Calculated properties

compound, system, method, remark, "O-H bond length, charge state +4 [Å]", harmonic O-H stretching-mode wavenumber (q = +4) [cm⁻¹], "anharmonic O-H stretch vibration wavenumber, q = +4 [cm⁻¹]", harmonic ω(O-D) at charge state +4 [cm⁻¹], anharmonically corrected O-D stretch wavenumber for charge state +4 [cm⁻¹]
near-interfacial (V_O + 2 H) defect in the a-Al2O3/bixbyite In2O3(001) heterostructure, 0.0 Å into the bixbyite In2O3 from interface 1, DFT (r2SCAN), one site in one model; the passivant doesn't stay bonded at the defect; its depth differs with its charge; this method missed its lab check, 0.979, 3452, 3192, 2513, 2376